DFT results

At the RPBE level, bulk diffusion of Al in Mo (remark: the same calculation in r2SCAN missed its lab check) shows a migration energy of the Al–vacancy pair on Mo sites of 1.31 eV.